Computed values

| crystal | space group | system | method | result |
|---|---|---|---|---|
| Zr$_{2}$NbCo$_{2}$ | Immm | - | r²SCAN | Debye temperature Θ$_{D}$ from the average sound velocity 308.8 K |
| YScTe$_{4}$ | C2/m | - | DFT-LDA | N(E) within ~0.4 eV of E$_{F}$ 0.387 states/eV per atom |
| BaCaAl$_{4}$O$_{8}$ | Pm | - | SCAN | median ħω of optical transitions 12.38 eV |
| PtP | R$\bar{3}$m | (0001) biaxial strain, ε$_{∥}$ = -4.5%, ε$_{⊥}$ = 0 | TASK | N(E) within ~0.2 eV of E$_{F}$ 0.493 states/eV per atom; Fermi velocity averaged over the Fermi surface 6.108 10⁵ m/s |